Calculated properties

formula	symmetry	case	method	remark	result
monoclinic hafnia	P2<sub>1</sub>/c	nearest-neighbor N<sub>O</sub>–In<sub>Hf</sub> pair, most stable geometry for each charge state	DFT-r2SCAN	not checked against measurements	V<sub>rel</sub> (q = +3, E<sub>F</sub> = VBM) 10.1 Å3; relaxation volume of the defect with charge +3, electron chemical potential at the CBM 12.7 Å3
BN (boron nitride)	F-43m	nearest-neighbor H<sub>i</sub>–Mg<sub>B</sub> pair, most stable geometry for each charge state	DFT-HSE06	not checked against measurements	V<sub>rel</sub> (q = -2, E<sub>F</sub> = VBM) 14.8 Å3; relaxation volume of the defect with charge -2, electron chemical potential at the CBM 13.8 Å3; lower bound over defect orientations of the formation energy change per unit tensile biaxial strain in the (001) plane, charge -2, Fermi level at VBM -595 meV/%; max. slope of formation energy vs. (001) biaxial tensile strain across orientational variants of the defect, q = -2, E<sub>F</sub> = VBM -561 meV/%; lowest slope of formation energy vs. tensile strain among defect orientations, uniaxial stress along [110], charge -2, Fermi level at the valence band maximum -318 meV/%; strain coefficient of the formation energy (tension positive) for uniaxial loading along [110] with free lateral relaxation, most positive over orientations, charge -2, Fermi level at E<sub>V</sub> -278 meV/%
ZB gallium(III) arsenide	-	nearest-neighbor Ga<sub>As</sub>–C<sub>As</sub> pair, most stable geometry for each charge state	HSEsol	the spin is unsure	V<sub>rel</sub> (q = -1, E<sub>F</sub> = VBM) -19.7 Å3; relaxation volume of the defect with charge -1, electron chemical potential at the CBM -37.4 Å3; lower bound over defect orientations of the formation energy change per unit tensile biaxial strain in the (001) plane, charge -1, Fermi level at VBM 56 meV/%; max. slope of formation energy vs. (001) biaxial tensile strain across orientational variants of the defect, q = -1, E<sub>F</sub> = VBM 132 meV/%; lowest slope of formation energy vs. tensile strain among defect orientations, uniaxial stress along [110], charge -1, Fermi level at the valence band maximum 26 meV/%; strain coefficient of the formation energy (tension positive) for uniaxial loading along [110] with free lateral relaxation, most positive over orientations, charge -1, Fermi level at E<sub>V</sub> 104 meV/%
zinc-blende ZnSe	-	Va<sub>Zn</sub>, most stable geometry for each charge state	HSEsol	not checked against measurements	V<sub>rel</sub> (q = 0) -1.2 Å3; lowest (most negative or least positive) strain derivative of the formation energy among defect orientations, (001) biaxial tension, q = 0 -29 meV/%; largest (most positive or least negative) strain derivative of the formation energy among defect orientations, (001) biaxial tension, q = 0 71 meV/%; dE_f/dε for uniaxial stress ∥ [110] (ε > 0 in tension, q = 0, min. over orientations) -15 meV/%; maximum ∂E<sub>form</sub>/∂ε over orientations, uniaxial tension along [110] with lateral relaxation, charge state 0 62 meV/%
bcc niobium metal	-	nearest-neighbor Va<sub>Nb</sub>–Sn<sub>Nb</sub> pair, most stable configuration on the diffusion path	RPBE	a rival form or path lies close; the same calculation in PBEsol missed its lab check	relaxation volume ΔV<sub>rel</sub> -4.6 Å3
quartz (silicon dioxide)	P3<sub>2</sub>21	nearest-neighbor Zr<sub>Si</sub>–Hf<sub>Si</sub> pair, most stable geometry for each charge state	DFT-HSE06	the pair may not be bound; not checked against measurements	V<sub>rel</sub> (q = 0) 42.9 Å3; rate of change of formation energy with (001) in-plane biaxial tensile strain at charge 0 -169 meV/%; dE_f/dε for uniaxial stress ∥ [100] (ε > 0 in tension, q = 0, min. over orientations) -119 meV/%; maximum ∂E<sub>form</sub>/∂ε over orientations, uniaxial tension along [100] with lateral relaxation, charge state 0 -56 meV/%
ordered Hf<sub>0.5</sub>Zr<sub>0.5</sub>O<sub>2</sub>	Pc	nearest-neighbor W<sub>Hf</sub>–C<sub>O</sub> pair, ordered phase of the alloy, minimum-energy defect configuration at each q	DFT-HSE06	not checked against measurements	V<sub>rel</sub> (q = -2, E<sub>F</sub> = VBM) 7.1 Å3; relaxation volume of the defect with charge -2, electron chemical potential at the CBM 3.7 Å3; biaxial strain coefficient of the formation energy ((001) plane, tensile strain positive) in charge state -2, Fermi energy at the valence-band maximum -120 meV/%; strain sensitivity of the charged-state formation energy at the VBM, q = -2, uniaxial tensile stress along [100], signed per unit tensile strain -9 meV/%
CoSi (cobalt monosilicide)	P2<sub>1</sub>3	boron diffusing interstitially, highest TS for 3D diffusion, B coordination: 3 Co + 1 Si, off-lattice host Si	DFT-r2SCAN	rough, from a coarse k-mesh	relaxation volume ΔV<sub>rel</sub> 12.3 Å3
periclase (magnesia)	-	nearest-neighbor Sc<sub>Mg</sub>–Li<sub>Mg</sub> pair, most stable geometry for each charge state	DFT-HSE06	not checked against measurements	V<sub>rel</sub> (q = 0) 3.0 Å3; lowest (most negative or least positive) strain derivative of the formation energy among defect orientations, (001) biaxial tension, q = 0 -45 meV/%; largest (most positive or least negative) strain derivative of the formation energy among defect orientations, (001) biaxial tension, q = 0 -37 meV/%; dE_f/dε for uniaxial stress ∥ [110] (ε > 0 in tension, q = 0, min. over orientations) -22 meV/%; maximum ∂E<sub>form</sub>/∂ε over orientations, uniaxial tension along [110] with lateral relaxation, charge state 0 -16 meV/%
zinc-blende ZnS	F-43m	Cr<sub>i</sub>, most stable configuration on the diffusion path	DFT-PBEsol	not checked against measurements	V<sub>rel</sub> (q = +1, E<sub>F</sub> = VBM) 14.9 Å3; relaxation volume of the defect with charge +1, electron chemical potential at the CBM 23.7 Å3
4H-silicon carbide	-	nearest-neighbor F<sub>i</sub>–Si<sub>C</sub> pair, most stable geometry for each charge state	DD-r²SCAN	not checked against measurements	V<sub>rel</sub> (q = -1, E<sub>F</sub> = VBM) 23.9 Å3; relaxation volume of the defect with charge -1, electron chemical potential at the CBM 23.5 Å3; biaxial strain coefficient of the formation energy ((001) plane, tensile strain positive) in charge state -1, Fermi energy at the valence-band maximum -583 meV/%; lowest slope of formation energy vs. tensile strain among defect orientations, uniaxial stress along [100], charge -1, Fermi level at the valence band maximum -240 meV/%; strain coefficient of the formation energy (tension positive) for uniaxial loading along [100] with free lateral relaxation, most positive over orientations, charge -1, Fermi level at E<sub>V</sub> -217 meV/%
hexagonal gallium(III) nitride	-	nearest-neighbor F<sub>N</sub>–Ca<sub>Ga</sub> pair, most stable geometry for each charge state	DD-r²SCAN	not checked against measurements	V<sub>rel</sub> (q = +1, E<sub>F</sub> = VBM) 13.4 Å3; relaxation volume of the defect with charge +1, electron chemical potential at the CBM 19.4 Å3; biaxial strain coefficient of the formation energy ((001) plane, tensile strain positive) in charge state +1, Fermi energy at the valence-band maximum -340 meV/%; lowest slope of formation energy vs. tensile strain among defect orientations, uniaxial stress along [100], charge +1, Fermi level at the valence band maximum -119 meV/%; strain coefficient of the formation energy (tension positive) for uniaxial loading along [100] with free lateral relaxation, most positive over orientations, charge +1, Fermi level at E<sub>V</sub> -105 meV/%